Computed values

La2AsSb (R-3m)
functional: HISS
average DOS within approximately ±0.4 eV of the Fermi level: 0.069 states/eV per atom

BaSr3O4 (Pm-3m)
functional: SevenNet-0 (machine-learned potential)
formation energy from the elements: -2.67 eV atom⁻¹

LaZnSi (P4/nmm)
functional: HISS
volume per atom: 23.2 Å³/atom

HfPtZn2 (F-43m)
functional: PBEsol
average DOS within approximately ±0.2 eV of the Fermi level: 0.394 states/eV per atom
mean carrier speed at the Fermi energy: 4.286 10⁵ m/s
Hill-averaged shear modulus GH: 25.02 GPa
Hill-averaged Young's modulus: 71.35 GPa
single-crystal elastic constant C11: 165.9 GPa
single-crystal elastic constant C12: 157.2 GPa

Ga6AlP3Bi4 (R3m)
functional: r2SCAN
volume per atom: 26.7 Å³/atom

Cd3HgZn3S7 (R3m)
functional: PET-MAD-S 1.6 (machine-learned potential)
lowest zone-centre optic mode frequency (negative when imaginary): 19.19 cm⁻¹
orientation-averaged phonon thermal conductivity at room temperature: 1.874 W/(m K)
κ_lat ⊥ c at room temperature: 2.308 W/(m K)
lattice thermal conductivity parallel to c (300 K): 1.006 W/(m K)
mean κ_lat of the monoisotopic crystal at room temperature: 1.910 W/(m K)

Mg2HgZn2Te5 (R3m), 1 GPa
functional: PET-OMAD-S (machine-learned potential)
lowest zone-centre optic mode frequency (negative when imaginary): 13.48 cm⁻¹

LiYCl4 (C2/m), -1% uniaxial strain along [010]
functional: PET-OMat-S+D3(BJ) (machine-learned potential)
E_strained − E_unstrained: 0.377 meV per atom
uniaxial tensile stress (negative in compression): -0.492 GPa

SrS3 (P-421m)
functional: DD-r2SCANH
calculated band gap Eg: 2.95 eV

KCaYF6 (P-6)
functional: r2SCAN
shear sound speed (polycrystalline): 3.202 km/s
Debye temperature derived from elastic moduli: 450.4 K

In5Al2P4As3 (R3m)
functional: PBEsol
remark: without LO-TO splitting
highest Γ-point phonon frequency: 429 cm⁻¹

CsNa2Bi (Pmmn)
functional: HSE06
calculated band gap Eg: 0.39 eV

InGa7Se6S2 (P3m1)
functional: rVV10
single-crystal elastic constant C13: 12.89 GPa
single-crystal elastic constant C33: 37.99 GPa
single-crystal elastic constant C44: 9.08 GPa
polycrystalline Poisson's ratio ν (Hill average): 0.266

Hf3Rh6ZnGa2 (Immm)
functional: PET-MAD-S 1.6 (machine-learned potential)
remark: doubtful: the cell and its end members may not have kept one structure
formation energy referenced to the Fm-3m phases of HfRh2Zn and HfRh2Ga: -1.426 meV per atom

HfNb3Ru2N6 (P3m1)
functional: r2SCAN
mass density: 9.440 g/cm³
mean nearest-neighbour distance: 2.116 Å
lattice parameter a: 3.040 Å
lattice parameter c: 16.34 Å
mean distance between the ruthenium site and the 6 closest atoms: 2.259 Å

Ag2CdSiSSe3 (Cm), (001) plane strained biaxially by +1%
functional: PBEsol
E_strained − E_unstrained: 0.760 meV per atom
mean biaxial stress (tension positive): 0.504 GPa

TiMoGeC3 (P3m1)
functional: MS-B86bl
average DOS within approximately ±0.4 eV of the Fermi level: 0.176 states/eV per atom

Cu2CaGeSe4 (I-42m)
functional: PBEsol
remark: without LO-TO splitting
highest Γ-point phonon frequency: 268 cm⁻¹

MgCu2SnSSe3 (Cm)
functional: HSE06
electron effective mass m*: 0.15 m_0

Mg2SSe (P-4m2)
functional: PBEsol
lowest zone-centre optic mode frequency (negative when imaginary): 96.48 cm⁻¹
orientation-averaged phonon thermal conductivity at room temperature: 15.05 W/(m K)
κ_lat ⊥ c at room temperature: 16.27 W/(m K)
lattice thermal conductivity parallel to c (300 K): 12.62 W/(m K)
mean κ_lat of the monoisotopic crystal at room temperature: 15.95 W/(m K)

Hg3S2Se (R3m)
functional: PBEsol
remark: without LO-TO splitting
highest Γ-point phonon frequency: 269 cm⁻¹

Bi4Se4IBr3 (Cm)
functional: rVV10
direction-averaged hole mass mh (harmonic mean): 1.465 m_0
Hill-averaged shear modulus GH: 10.72 GPa
Hill-averaged Young's modulus: 27.84 GPa
highest Γ-point phonon frequency of the simulation cell: 167.9 cm⁻¹
formation energy referenced to the P21/m phases of BiSeI and BiSeBr: 1.798 meV per atom
polycrystalline Poisson's ratio ν (Hill average): 0.299

AgSc2AsSe2 (I-4m2)
functional: optB88-vdW
calculated band gap Eg: 1.11 eV

SnSe2 (R-3m)
functional: LDA
optical transition energy (median): 3.889 eV